We ran DFT-PBEsol on L21 InPd2Hf and found that its volume is 17.2 Å^3/atom.
We ran BLYP on TiOsP (titanium osmium phosphide) in P-62m and found that its computed bandgap is 0.00 eV. In experiments on TiOsP (P-62m), the band gap is 0 eV (C22 (Fe2P type), a metal, no gap).
We ran PET-MAD-S 1.6 (machine-learned potential) on Cd3Zn3SeTe5 in P3m1 (at 1.5 GPa) (remark: without LO-TO splitting) and found that its top zone-centre optical mode is 224 1/cm.
We ran DFT-PBEsol on ordered Sr0.5Ba0.5Se0.5Te0.5 in R3m and found that its bulk modulus K is 38 GPa.
When ordered Mg0.25Zn1.75Si in P-43m is calculated with DFT-PBEsol, the heat of formation is 0.09 eV atom⁻¹.
We ran mBEEF on intermetallic Nb5Mo3 in P4/mmm (at 3 GPa) and found that its volume is 16.4 Å^3/atom.
When intermetallic WMo2Pt in Ama2 is calculated with PET-MAD-S 1.6 (machine-learned potential), the bulk modulus K is 246 GPa.
We ran hybrid DFT (HSE06) on BaLaRh2Ge2 (barium lanthanum rhodium germanide) in P4mm (remark: doubtful: it relaxed to a cell whose proportions differ from the given one's by over 8%) and found that its average DOS within approximately ±0.2 eV of the Fermi level is 0.489 states/eV per atom, its G_VRH is 25.57 GPa, its Hill-averaged Young's modulus is 60.50 GPa, its elastic constant C11 is 123.4 GPa, its elastic constant C12 is 43.70 GPa and its elastic constant C13 is 18.56 GPa.
We ran TPSS on Cu3Au-type Ir3Ti (+2% biaxial strain in the (001) plane) and found that its average DOS within approximately ±0.2 eV of the Fermi level is 0.669 states/eV per atom and its mean Fermi speed is 4.805 10⁵ m/s.
When SrMgO2 in P4/mmm is calculated with DFT-PBEsol, the computed bandgap is 1.85 eV.
When CsNaZnS2 (cesium sodium zinc sulfide) in I-4m2 is calculated with DFT-PBEsol, the static dielectric constant is 14.9.
When MoNb6Pd in I4/mmm is calculated with DFT-PBEsol, the elastic constant C33 is 296.0 GPa, the elastic constant C44 is 65.13 GPa, the Poisson's ratio (Hill) is 0.354, the longitudinal sound speed in the polycrystalline material is 5.570 km s⁻¹, the aggregate shear-wave velocity VS is 2.647 km s⁻¹ and the Debye characteristic temperature from elastic data is 345.5 K.
When intermetallic MoNiAl2 in Fm-3m (+3% biaxial strain in the (001) plane, other dimensions held) is calculated with DFT-PBEsol, the resistivity–mean free path product in the basal plane is 7.325 10⁻¹⁶ Ω m², the c-axis resistivity scaling figure of merit (ρ0λ) is 7.279 10⁻¹⁶ Ω m² and the mean in-plane stress (negative in compression) is 9.568 GPa.
We ran DFT (LDA) on intermetallic Sr5Mg in P-62m (remark: doubtful: it includes the strain energy of another functional's geometry) and found that its heat of formation is 0.04 eV atom⁻¹.
We ran RS-DDH on SnP (tin monophosphide) in C2/m and found that its computed bandgap is 0.59 eV.
We ran hybrid DFT (HSE06) on CsRbS (cesium rubidium sulfide) in R-3m and found that its CBM effective mass is 0.36 m₀.
We ran DFT (r2SCAN) on Ce3InN in Pm-3m (remark: doubtful) and found that its lowest q = 0 optical phonon frequency ν_opt (minus sign if imaginary) is 92.54 1/cm.
We ran MACE-MPA-0 (machine-learned potential) on intermetallic Rh5Pb in R32 and found that its G_VRH is 64.73 GPa, its Hill-averaged Young's modulus is 175.1 GPa, its elastic constant C11 is 302.5 GPa, its elastic constant C12 is 161.1 GPa, its elastic constant C13 is 137.6 GPa and its elastic constant C33 is 300.7 GPa.
We ran hybrid DFT (HSE06) on Ga2S2Te in Cc and found that its a-axis length is 11.63 Å, its b-axis lattice constant is 7.091 Å, its lattice parameter c is 7.493 Å, its ρ is 4.171 g cm⁻³, its angle between the a and c axes of the conventional cell is 121.4 deg and its longest S bond length in the first coordination shell is 2.366 Å.
We ran DFT-PBEsol on ordered Cd0.5Mg0.5S0.5Se0.5 in R3m (+0.75% biaxial strain in the (0001) plane) (remark: doubtful) and found that its static dielectric constant is 8.7.
We ran DFT-PBEsol on ZnS (zinc sulfide) in P42/mnm and found that its birefringence n∥ − n⊥ relative to the optic axis is 0.011. Measurements on ZnS (wurtzite, P63mc) find a size of the birefringence of 0.004 (single crystal, at 1400 nm).
When intermetallic LaNiGa3 in I-4m2 is calculated with rMS-RPBEl, the average DOS within approximately ±0.2 eV of the Fermi level is 0.493 states/eV per atom.
We ran DFT (r2SCAN) on ordered AlP0.5As0.5 in P-4m2 (at 8 GPa) and found that its computed bandgap is 1.41 eV.
When intermetallic MgYIr2Ga2 in P-3m1 (-1% biaxial strain in the (0001) plane) is calculated with hybrid DFT (HSE06), the average DOS within approximately ±0.2 eV of the Fermi level is 0.159 states/eV per atom, the E(ε) − E(0) is 3.759 meV per atom and the mean in-plane stress (negative in compression) is -3.442 GPa.
We ran rMS-RPBEl on TiSiO4 (titanium orthosilicate) in Pnc2 and found that its heat of formation is -2.62 eV atom⁻¹.
When intermetallic NiCo2Pt in P4/mmm is calculated with DFT (LDA), the average DOS within approximately ±0.2 eV of the Fermi level is 1.154 states/eV per atom, the mean Fermi speed is 3.287 10⁵ m/s, the spin polarization around the Fermi energy is -58.93 % and the largest local magnetic moment (spin contribution) is 1.759 Bohr magnetons.
When Zr3PdPt2Zn3In3 in Imm2 (at 20 GPa) is calculated with PET-OMAD-S (machine-learned potential), the volume is 15.6 Å^3/atom.
When ordered Hf0.5Ti1.5P in I4mm is calculated with PET-OMAD-S (machine-learned potential), the lowest q = 0 optical phonon frequency ν_opt (minus sign if imaginary) is 125.7 1/cm.
We ran EAM (force field) on intermetallic Ti2WNi in Fm-3m and found that its bulk modulus K is 156 GPa.
When BaAlAu2Ga in I-4m2 is calculated with DFT (r2SCAN), the computed bandgap is 0.00 eV.
When MgCdZn4O6 (magnesium cadmium zinc oxide) in P3m1 is calculated with DFT-PBEsol, the Debye characteristic temperature from elastic data is 361.7 K.
We ran DFT-PBEsol on intermetallic Co2PdPtNi8 in C2/m (remark: doubtful: it relaxed to a cell whose proportions differ from the given one's by over 8%) and found that its volume is 11.2 Å^3/atom.